D019 Zr₃Al | r2SCAN | E_form: -0.31 eV/atom
baddeleyite-type hafnium oxide(010) surface, 10.3 Å thin film | LAK (remark: doubtful: it includes the strain energy of another functional's geometry) | specific surface energy: 2.95 J m⁻²
tetragonal ordered Hf₀.₅Ti₀.₅O₂(110) surface (space group I4₁md), 7.1 Å thin film | HSE06 | calculated minimum vertical band gap: 4.308 eV
Al3AsSb2 (space group Cm) | PBE0 | calculated maximum bandgap in the neighbourhood of the Fermi energy: 2.469 eV | calculated gap between the highest occupied and lowest unoccupied levels: 2.469 eV